CsK2Cl3 (space group Immm, orthorhombic), (010)-oriented surface, 6.6 Å thick by optPBE-vdW → calculated Eg (direct) 4.369 eV